RhCl(PF3)2* dissociation to Rh(PF3)2* + Cl* on Cl/Rh(111) with an initial coverage of 2.5 Cl atoms/nm², slab cell with a surface area of 1.57 nm²; RPBE//rev-vdW-DF2 (remark: it may split as it lands); activation barrier relative to the adsorbed reactant 0.05 eV
splitting of CHCHCHCHC* into CHCHCHC* + CH* on the mixed aluminum/iridium-terminated IrAl(110) surface; rev-vdW-DF2 (remark: this method missed its lab check); activation barrier relative to the adsorbed reactant 1.12 eV
CHCHCCHO(ads) → CHCHCCO(ads) + H(ads) on the Cu(111) surface; RPBE//rev-vdW-DF2; activation barrier relative to the adsorbed reactant 0.87 eV
MoO2I2(ads) → MoOI2(ads) + O(ads) on the Mo(111) surface; r2SCAN+rVV10//rev-vdW-DF2 (remark: the same calculation in rev-vdW-DF2 missed its lab check; a bond is so stretched that an adsorbate may be little more than its pieces; it probably has a faster way to split); activation barrier relative to the adsorbed reactant 0.70 eV
HCHO(ads) → HCO(ads) + H(ads) on Ir(111) at a CH precoverage of 3.9 nm⁻², slab cell with a surface area of 1.03 nm²; optB88-vdW//rev-vdW-DF2 (remark: the same calculation in rev-vdW-DF2 missed its lab check on clean surfaces' barriers; the saddle is mainly another motion than the bond's breaking); activation barrier relative to the adsorbed reactant 0.17 eV; transition-state energy relative to the separately adsorbed products 0.71 eV
the reaction AlCl3F* → AlCl3* + F* on Al-terminated Al3Ti(110); optB88-vdW//rev-vdW-DF2 (remark: the same calculation in rev-vdW-DF2 missed its lab check); activation barrier relative to the adsorbed reactant 0.26 eV
dissociation of adsorbed SiH3 to adsorbed SiH2 and H on Sc/Si-terminated ScSi(010) (unit cell with c < a < b); r2SCAN+rVV10//rev-vdW-DF2 (remark: the same calculation in rev-vdW-DF2 missed its lab check); activation barrier relative to the adsorbed reactant 0.24 eV
the reaction Ru(acac)3* → Ru(CH3C(O)CHC(CH2)O)(acac)2* + H* on Ru(0001) precovered with 12.6 Si per nm², 1.59 nm² cell, acac: acetylacetonate; rev-vdW-DF2 (remark: this method missed its lab check on clean surfaces' barriers; the surface itself rearranges; an adsorbed state may be short-lived; the layer has a lower arrangement that the search missed; the barrier may be far too high, as the path may not begin at the reactant's lowest pose; the layer rearranges into a lower form than its reference; the search may have missed a lower arrangement of the layer; only an estimate, as no saddle converged); activation barrier relative to the adsorbed reactant 0.31 eV
reaction Ru(Me-amd)2(CO)2* → Ru(CH3NC(CH3)NCH2)(Me-amd)(CO)2* + H* on Al-terminated RuAl(100), Me-amd: N,N'-dimethylacetamidinate; rev-vdW-DF2 (remark: this method missed its lab check); activation barrier relative to the adsorbed reactant 1.59 eV; transition-state energy referenced to the vapour-phase reactant -0.60 eV
splitting of Ti(NH2)Br2* into TiBr2* + NH2* on the mixed nitrogen/titanium-terminated TiN(100) surface; RPBE//rev-vdW-DF2; activation barrier relative to the adsorbed reactant 1.34 eV
reaction cyclo[CH(Si)CHCHCHCH]* → (Cp)* + Si* on Si-terminated NiSi2(111); r2SCAN+rVV10//rev-vdW-DF2 (remark: the same calculation in rev-vdW-DF2 missed its lab check); activation barrier relative to the adsorbed reactant 1.05 eV
dissociation of adsorbed SiClF into adsorbed SiF and an adsorbed Cl atom on Si-terminated PtSi(011) (axes b < a < c); optB88-vdW//rev-vdW-DF2 (remark: the same calculation in rev-vdW-DF2 missed its lab check); activation barrier relative to the adsorbed reactant 0.47 eV
the reaction SiHCl* → SiCl* + H* on Co(0001); rev-vdW-DF2 (remark: this method missed its lab check; the path may rise further; only an estimate, as no saddle converged; further bonds break past the saddle); activation barrier relative to the adsorbed reactant 0.38 eV
surface dissociation step CH3I* + * → CH3* + I* on Al/Sc-terminated Al3Sc(111); r2SCAN+rVV10//rev-vdW-DF2 (remark: the same calculation in rev-vdW-DF2 missed its lab check); activation barrier relative to the adsorbed reactant 0.60 eV; transition-state energy referenced to the vapour-phase reactant -0.18 eV
splitting of chemisorbed SiI2 into adsorbed SiI and an iodine adatom on Si-terminated CoSi2(111); optB88-vdW//rev-vdW-DF2 (remark: the same calculation in rev-vdW-DF2 missed its lab check); activation barrier relative to the adsorbed reactant 0.22 eV; transition-state energy referenced to the vapour-phase reactant -2.18 eV
surface dissociation step Al(CH3)ClF* + * → Al(CH3)F* + Cl* on Al/Rh-terminated RhAl(110); optB88-vdW//rev-vdW-DF2 (remark: the same calculation in rev-vdW-DF2 missed its lab check); activation barrier relative to the adsorbed reactant 0.19 eV; transition-state energy referenced to the vapour-phase reactant -1.73 eV